Computed values

MoO₂Br₂* → MoO₂Br* + Br* on Mo(110) already carrying 10.7 × 10¹⁴ O adatoms/cm², cell cross-section 1.12 nm^2 | harmonic transition-state theory on optB88-vdW//rev-vdW-DF2 (remark: the same calculation in rev-vdW-DF2 missed its lab check on clean surfaces' barriers; the layer has a lower arrangement that the search missed; the barrier may be too high, as the path starts above the reactants' lowest state; the layer rearranges into a higher form than its reference, and a lower one may exist) | log10 of the unblocked reaction probability per gas-surface encounter at 300 °C (no blocking by the layer): 0.0
HCOOH* → CHOH* + O* on EtCp-precovered Ru(0001) (1.9 EtCp/nm²), cell cross-section 1.59 nm^2 | harmonic transition-state theory on rev-vdW-DF2 (remark: this method missed its lab check on clean surfaces' barriers; any barrier to entering the layer is left out) | log10 of the unblocked reaction probability per gas-surface encounter at 300 °C (no blocking by the layer): -4.3
dissociation of adsorbed HCl into adsorbed Cl and H on Rh(111) with 6.0 preadsorbed I atoms per nm², cell cross-section 1.01 nm^2 | harmonic transition-state theory on r2SCAN+rVV10//rev-vdW-DF2 (remark: the same calculation in rev-vdW-DF2 missed its lab check on clean surfaces' barriers; any barrier to entering the layer is left out; the slab's lower magnetic state isn't used) | log10 of the unblocked reaction probability per gas-surface encounter at 300 °C (no blocking by the layer): 0.0
reaction Cu(hfac)(vtms)* → Cu(hfac)* + vtms* on Al-terminated θ-CuAl2(001) precovered with 15.9 Al per nm², 1.83 nm² cell, hfac: hexafluoroacetylacetonate, vtms: vinyltrimethylsilane, SiC5H12 | harmonic transition-state theory on RPBE//rev-vdW-DF2 (remark: the surface itself rearranges; only an estimate, as no saddle converged; may be too fast, as any rise to the separated fragments isn't counted; further bonds break past the saddle) | log10 of the reactive uptake coefficient per gas-surface collision at T = 300 °C: -3.0
reaction chd* → cyclo[CH2CHCHCHCHCH]* + H* on Ir(111) precovered with 11.6 F per nm², 1.03 nm² cell, chd: 1,3-cyclohexadiene | harmonic transition-state theory on rev-vdW-DF2 (remark: this method missed its lab check on clean surfaces' barriers; any barrier to entering the layer is left out; may be too fast, as any rise to the separated fragments isn't counted) | log10 of the unblocked reaction probability per gas-surface encounter at 300 °C (no blocking by the layer): 0.0